Simulation summary

Within mBJ, tetragonal Th₁₆As₂O₂₉ (#121) is found to have a theoretical E_g (mBJ) of 3.05 eV.